PW91 gives VTaC2 [R-3m] a density of states N(E) averaged over approximately EF ± 0.2 eV of 0.425 states/eV per atom and a Fermi-surface average of vF of 4.730 10⁵ m/s.

DFT-LDA gives an atomically thin sheet of Se6Sn2V (in-plane εxx = εyy = +1.5%) a density of states N(E) averaged over approximately EF ± 0.2 eV of 0.513 states/eV per atom, a spin polarization around the Fermi energy of 53.45 % and a highest spin magnetic moment among all atomic sites of 0.869 μ_B.

r²SCAN predicts that CGeSiSn [#156] (+3.6% axial strain in the [0001] direction) has a density of states N(E) averaged over approximately EF ± 0.2 eV of 0.064 states/eV per atom.

GGA-PBEsol predicts that Ge2Pb3Sn [#156] has a density of states N(E) averaged over approximately EF ± 0.2 eV of 0.196 states/eV per atom.

GGA-PBEsol gives AsCu3Li3P [#156] a density of states N(E) averaged over approximately EF ± 0.2 eV of 0.067 states/eV per atom.

GGA-PBE predicts that Au2CuIn [P4/mmm] (+2% biaxial strain in the (001) plane) has a density of states N(E) averaged over approximately EF ± 0.2 eV of 0.293 states/eV per atom, a Fermi-surface average of vF of 11.48 10⁵ m/s, a strain energy of 1.694 meV/atom and a half-trace of the in-plane stress tensor (compression negative) of 0.968 GPa.

r²SCAN+rVV10 predicts that LaNi2Sn2 [#139] has a density of states N(E) averaged over approximately EF ± 0.2 eV of 0.739 states/eV per atom.

GFN1-xTB (tight binding) gives C2Ge2Si3Sn [#8] a density of states N(E) averaged over approximately EF ± 0.2 eV of 0.033 states/eV per atom, a G_VRH of 55.89 GPa, a Hill Young's modulus EH of 143.8 GPa, a polycrystalline Poisson's ratio ν (Hill average) of 0.286, a Vickers hardness predicted by an empirical model of 8.439 GPa and a longitudinal wave velocity of the polycrystalline aggregate of 6.397 km s⁻¹.

GGA-PBEsol predicts that TaCrN2 [P-6m2] (at 6 GPa) has a density of states N(E) averaged over approximately EF ± 0.2 eV of 0.665 states/eV per atom, a Fermi-surface average of vF of 2.252 10⁵ m/s, a spin polarization around the Fermi energy of 40.32 % and a highest spin magnetic moment among all atomic sites of 0.594 μ_B.

LAK predicts that CdHf [#129] has a density of states N(E) averaged over approximately EF ± 0.2 eV of 0.405 states/eV per atom and a Fermi-surface average of vF of 5.517 10⁵ m/s.

rSCAN gives ScY [#187] (-0.75% axial strain in the [0001] direction) a density of states N(E) averaged over approximately EF ± 0.2 eV of 1.753 states/eV per atom and a Fermi-surface average of vF of 2.797 10⁵ m/s.

GGA-PBEsol gives Mo2N3Nb [#174] (-1.5% axial strain in the [0001] direction) a density of states N(E) averaged over approximately EF ± 0.2 eV of 0.786 states/eV per atom, a strain energy of 3.696 meV/atom and a σ_uniaxial (tensile > 0) of -7.023 GPa.

GGA-PBE gives PtSi4Ti3 [#6] (+0.75% isotropic strain within the (010) plane) a density of states N(E) averaged over approximately EF ± 0.2 eV of 0.643 states/eV per atom, a strain energy of 0.999 meV/atom and a half-trace of the in-plane stress tensor (compression negative) of 1.561 GPa.

DFT-LDA gives Al4CoMnNi4 [#99] (+2% isotropic strain within the (001) plane) a density of states N(E) averaged over approximately EF ± 0.2 eV of 0.551 states/eV per atom, a spin polarization around the Fermi energy of 3.16 % and a highest spin magnetic moment among all atomic sites of 3.103 μ_B.

r²SCAN gives Ag2BiCu [#156] (2.5 GPa) (remark: doubtful: the k-mesh, or the interpolation on it, may be too coarse) a density of states N(E) averaged over approximately EF ± 0.2 eV of 0.330 states/eV per atom and a Fermi-surface average of vF of 8.958 10⁵ m/s.

GGA-PBEsol predicts that InLa2Ni2 [#127] (under +1.12% shear between [100] and [001]) has a density of states N(E) averaged over approximately EF ± 0.2 eV of 0.653 states/eV per atom, a strain energy of 0.347 meV/atom and a tangential stress of 0.460 GPa.

DFT-LDA predicts that CuSn2ZnO4 [P4mm] has a density of states N(E) averaged over approximately EF ± 0.2 eV of 0.268 states/eV per atom.

GGA-PBE gives CGeHfW [#160] a density of states N(E) averaged over approximately EF ± 0.2 eV of 0.378 states/eV per atom and a Fermi-surface average of vF of 4.389 10⁵ m/s.

r²SCAN+rVV10 gives S2Se2VW [#156] (ε_biax = +3% in the (0001) plane, all other strains zero) a density of states N(E) averaged over approximately EF ± 0.2 eV of 0.137 states/eV per atom, a spin polarization around the Fermi energy of 15.41 % and a highest spin magnetic moment among all atomic sites of 1.145 μ_B.

GGA-PBE gives As2FeMnO6 [#8] a density of states N(E) averaged over approximately EF ± 0.2 eV of 0.318 states/eV per atom, a spin polarization around the Fermi energy of -53.09 % and a highest spin magnetic moment among all atomic sites of 3.848 μ_B.

PBE+SOC predicts that SnZr3 [#225] (+1.5% axial strain in the [111] direction) has a density of states N(E) averaged over approximately EF ± 0.2 eV of 1.461 states/eV per atom and a Fermi-surface average of vF of 2.173 10⁵ m/s.

GGA-PBE gives InNbCGe [R3m] (on the lattice of GaNbCGe) a density of states N(E) averaged over approximately EF ± 0.2 eV of 0.466 states/eV per atom and a Fermi-surface average of vF of 5.704 10⁵ m/s.

r²SCAN predicts that Ta4WC5 [R-3m] (+1.5% biaxial strain in the (0001) plane, other dimensions held) has a density of states N(E) averaged over approximately EF ± 0.2 eV of 0.345 states/eV per atom, a strain energy of 11.80 meV/atom and a half-trace of the in-plane stress tensor (compression negative) of 11.35 GPa.

GGA-PBE gives Co3PtSi4 [#6] (remark: doubtful) a density of states N(E) averaged over approximately EF ± 0.2 eV of 0.303 states/eV per atom.